Computed values

Within PBEsol, BeCuAgSnTe4 in I-4 is found to have a GH of 21.51 GPa, an E_Hill of 56.75 GPa, a C11 of 72.46 GPa, a C12 of 44.31 GPa, a C13 of 42.60 GPa and a C33 of 68.17 GPa.
NaLi2GaI4 in I4/mmm was studied in PBEsol, where its Debye temperature ΘD from the average sound velocity equals 173.8 K.
Within r2SCAN, VNbO5 in P4/nmm, #129 is found to have an orientationally averaged electronic relative permittivity εr,∞ of 4.717 and a n∞ (orientational average) of 2.172.
InAl3BAs5 in R3m was studied in optB88-vdW, where its calculated band gap equals 0.00 eV.
Within DD-RSH-CAM, zinc-blende BeS in F-43m (-1.5% biaxial strain in the (111) plane) is found to have a calculated minimum direct band gap of 7.092 eV.
Within MGGAC, Hf2Ti2O in P4/mmm is found to have a DOS within ~0.2 eV of EF of 0.644 states/eV per atom.
Al4GaP3Se3 in Pmm2, #25 was studied in SCAN+rVV10, where its V/N equals 22.2 Å³/atom.
SrAg5 in F-43m was studied in r2SCAN (remark: without LO-TO splitting), where its highest-frequency Γ mode without LO–TO splitting equals 213 cm⁻¹.
HfTi3Zn4 in I4/mmm, #139 was studied in HSE06, where its calculated band gap equals 0.00 eV.
Within HSE12s, HfTiPd2W2 in Imm2, #44 (+2.25% uniaxial strain along [010]) (remark: without LO-TO splitting) is found to have a highest-frequency Γ mode without LO–TO splitting of 278 cm⁻¹.
CsRb2NbSe3Te in Cm was studied in HSE06, where its calculated band gap equals 2.65 eV.
GeBiTe3 in R-3, #148 was studied in PET-OMat-S+D3(BJ) (machine-learned potential), where its formation energy equals -0.14 eV per atom.
Ru2Al3 in I4/mmm, #139 (-1.5% biaxial strain in the (110) plane) was studied in revTPSS, where its V/N equals 13.2 Å³/atom.
Within r2SCAN, LiZnPO4 in I-4, #82 (+0.5% uniaxial strain along [100]) is found to have a low-frequency dielectric constant of 5.5.
Within HSE06, face-centered cubic Ag (-2% uniaxial strain along [110]) is found to have a DOS within ~0.2 eV of EF of 0.232 states/eV per atom and an average vF of 16.26 10⁵ m/s.
Within PBEsol, CsRbHgO2 in I4mm is found to have a low-frequency dielectric constant of 8.2.